DFT results

compound & system & functional & mean Ni-Se bond length [Å] & closest approach of hydrogen atoms in different molecules [Å] & shortest intermolecular d(C···H) [Å] & closest approach of carbon atoms in different molecules [Å] \\
\hline
solid Ni(C6H14PSe2)2 (C6H14PSe2 has SMILES CC(C)P(=[Se])([Se-])C(C)C) & molecular crystal, space group P21/c, 2 formula units per primitive cell & rev-vdW-DF2 & 2.359 & 2.15 & 2.81 & 3.48 \\